Calculated properties

According to PET-MAD-S 1.6 (machine-learned potential), BaRhAg$_{2}$ (space group R3m) (remark: without LO-TO splitting) has a highest zone-center phonon of 186 cm⁻¹. According to r2SCAN, ordered PbS$_{0.5}$Se$_{0.5}$ (space group C2/m) (biaxially strained by -2% in the (001) plane) (remark: without LO-TO splitting) has a highest zone-center phonon of 214 cm⁻¹.